First-principles data

Calculations on PtZrSi in F-43m, No. 216 with TASK yield a calculated excess of the least direct gap over the band gap in TASK of 0.84 eV.

Calculations on CaSiTeO$_6$ in P312, No. 149 with TASK yield a calculated excess of the least direct gap over the band gap in TASK of 0.32 eV.